{"formula": "CHCF* dissociation to CCF* + H* at the (111) surface of iridium", "xc": "RPBE//rev-vdW-DF2", "remark": "not checked against measurements", "reaction energy (each species adsorbed separately) [eV]": 0.77}
{"formula": "first transition state in the aqueous cleavage of the Si-O bond of SiF3-OGe(OH)3 (a cluster model of SiGe's oxide) by H3PO4", "case": "3 further explicit waters, etchant at 1 mol/L, associative path; at this point: Si-O forms", "xc": "ωB97M-V/SMD//B3LYP-D4", "Si-O Wiberg bond order (bond to the leaving group)": 0.79, "intrinsic atomic orbital charge on the central Si [e]": 2.07, "intrinsic atomic orbital charge on the leaving O [e]": -0.98, "Si-O Wiberg bond order (forming bond)": 0.21}
{"formula": "wurtzite AlN with Fe on 4.17% of the cation sites", "case": "stress-free, one quasi-random Al46Fe2N48 cell", "xc": "GGA-PBEsol", "remark": "the same calculation in r2SCAN+rVV10 missed its lab check", "electromechanical coupling kt² [%]": 7.1}
{"formula": "a-In–Ga–Zn–O with cation ratio In:Ga:Zn = 2:1:1", "case": "O atom (bonded to 2 In and 2 Zn; 3.32 Å from the defect) at interstitial H (charge -1; as a hydroxyl; nearest metals Ga at 2.3 Å, Zn at 2.5 Å, In at 2.7 Å, In at 2.8 Å and Zn at 2.8 Å)", "xc": "HSE06 on r²SCAN geometries", "remark": "such values missed their lab check; a learned potential made the glass; it may ionize in a larger cell; metals trap two of the electrons, and in HSE06 such forms are almost never as stable as charge +1; includes a lasting rearrangement of the glass; the sign means little, as η is near 1", "quadrupole coupling C_Q of ¹⁷O [MHz]": -1.54}
{"formula": "one aluminum atom on free-standing monolayer 1H-MoS2 with oxygen in place of one sulfur of the upper face", "xc": "RPBE on r²SCAN+rVV10 geometries", "remark": "the same calculation in r2SCAN+rVV10 missed its lab check", "binding energy (at its deepest site, against the free atom, positive if bound) [eV]": 1.55, "energy relative to the free atom (at the transition state for passing through) [eV]": 2.52, "energy relative to an adatom on the pristine sheet (at its deepest site) [eV]": -0.56, "energy relative to an adatom on the pristine sheet (at the transition state for passing through) [eV]": 3.51}
{"formula": "gaseous TiH2⁻", "case": "quartet, anion of: titanium dihydride", "xc": "ωB97X-D3(BJ)", "remark": "a ground state's spin is unsure", "Ti-H distance (center to ligand) [Å]": 1.873, "H-Ti-H angle [degrees]": 117}
{"formula": "H3PO4-assisted hydrolysis of the Si–N bond in the SiCN cluster model Si(NH2)3-NHSi(CH3)3 in aqueous solution", "case": "with 3 extra explicit water molecules and 1 M etchant, via an associative route", "xc": "ωB97M-V/C-PCM//B3LYP-D4", "remark": "this method missed its lab check; the vibrations don't confirm a saddle", "Gibbs energy of the fifth transition state relative to the separated reactants (H transfer, 25 °C) [kJ/mol]": 18.0}
{"formula": "step in which adsorbed MoF6 and adsorbed Al react to give adsorbed MoF5 and adsorbed AlF on Mo(110)", "xc": "harmonic transition-state theory on optB88-vdW//rev-vdW-DF2", "remark": "the same calculation in rev-vdW-DF2 missed its lab check on barriers; an adsorbed state has a lower form, perhaps behind a barrier; the barrier may be too low, as DFT didn't follow the whole path", "log10 of the forward rate constant in s⁻¹ (200 °C, per site at unit coverages)": 10.7, "log10 of the forward rate constant in s⁻¹ (300 °C, per site at unit coverages)": 11.1, "log10 of the forward rate constant in s⁻¹ (400 °C, per site at unit coverages)": 11.3}